compound & space group & case & theory & remark & heat of formation [eV per atom] & measured \\
\hline
CdZrTa2O8 & Cm & - & PBE & - & -2.62 & - \\
Ag1 Au3 Se2 & #166 & - & PET-MAD-S 1.6 (machine-learned potential) & - & 0.08 & - \\
Ga2SeS & - & sheet & PET-OMAD-S (machine-learned potential) & - & -0.60 & - \\
Re1 S2 Se2 Ta1 & #156 & - & SCAN & doubtful: it includes the strain energy of another functional's geometry & -0.57 & - \\
C2 Hf1 Zr1 & #123 & - & PBEsol & - & -0.98 & - \\
Ga2AlAsSb2 & P3m1 & - & PBEsol+D3(BJ) & doubtful: it includes the strain energy of another functional's geometry & -0.09 & - \\
SnZnSe2 & P-6m2 & - & r2SCAN+rVV10 & - & -0.44 & - \\
Si1 Sn1 & #38 & - & r2SCAN+rVV10 & doubtful: it includes the strain energy of another functional's geometry & 0.41 & - \\
C7 Si6 Sn1 & #160 & - & PET-OMat-S (machine-learned potential) & - & -0.03 & - \\
Hf1 O4 Si1 & #5 & - & PBEsol & - & -2.99 & Hf1 O4 Si1 (hafnon (zircon structure), I41/amd): formation enthalpy = -3.5422 eV/atom (298 K, drop solution calorimetry) \\
Pb3 Se1 Te2 & #164 & - & PET-OMAD-S (machine-learned potential) & - & -0.42 & - \\
LiAgClBr & P4/mmm & - & PBE+D3 & - & -1.16 & - \\
Al2 As1 Sb1 & #115 & - & PET-OMat-S (machine-learned potential) & - & -0.29 & - \\
Be2 I1 P1 & #156 & - & LDA & - & -0.24 & - \\
Ge3 Sn1 & #115 & - & PBE & - & 0.04 & - \\
Cs1 O6 Sn2 Y1 & #123 & - & PBE & - & -1.94 & - \\
Cd2 Hf1 O6 Ti1 & #87 & - & PBE & - & -2.32 & - \\
Hf3 N2 Zr1 & #9 & - & PBEsol & doubtful: it includes the strain energy of another functional's geometry & -1.39 & - \\
Cd1 O2 Zn1 & #65 & - & PBEsol & - & -1.22 & - \\
beta-AgBiSe$_2$ & - & - & revTPSS & doubtful: it includes the strain energy of another functional's geometry & -0.26 & AgBiSe2 (P-3m1): formation enthalpy = -94.1 kJ/mol (298 K, EMF) \\
As1 H1 Li4 & #88 & - & PBEsol & - & -0.53 & - \\
PbGe7 & Pmm2 & - & LDA & - & 0.11 & - \\
O6 Sr2 Ti1 Zr1 & #123 & - & RPBE & - & -3.22 & - \\
Co1 Fe1 Sn2 & #191 & - & MACE-MPA-0 (machine-learned potential) & - & -0.07 & - \\
Ba1 Pd2 Sb2 & #123 & - & LDA & doubtful: it includes the strain energy of another functional's geometry & -0.69 & - \\
Sn2SSe & P4/mmm & - & PBEsol & - & -0.44 & - \\
Se4 V1 W1 & #14 & spin-polarized, FM & PBEsol & - & -0.43 & - \\
RuCoNi & I4mm & - & PBEsol & doubtful: it includes the strain energy of another functional's geometry & 0.15 & - \\
CsRbCuInCl6 & F-43m & - & PBEsol & - & -1.41 & - \\
Si4 Ti2 V1 Zr1 & #65 & - & PBEsol & - & -0.55 & - \\
Ge1 Te1 & #216 & - & PBEsol & - & 0.25 & Ge1 Te1 (R3m): formation enthalpy = -7.8 kcal/mol (298 K) \\
C8 Ge1 Si7 & #6 & - & PET-OMAD-S+D3(BJ) (machine-learned potential) & - & -0.22 & - \\